Simulation summary

| Crystal | Symmetry | System | Functional | Largest single-site spin moment (m_max) [Bohr magnetons] | experiment |
|---|---|---|---|---|---|
| Na2Ni2O3F2 | C2 | - | PBE+U | 2.050 | - |
| NiO | R-3m | -1.5% biaxial strain in the (0001) plane | AM05 | 1.242 | unstrained NiO (rhombohedral, R-3m): ordered moment = 2 μB (for Ni, neutron diffraction) |
| tetragonal CrNbS2O10 | P4 | - | PBE | 2.336 | - |
| orthorhombic Mn4Se3Te | Pmm2 | -1.2% uniaxial strain parallel to [100] | r²SCANh | 4.382 | - |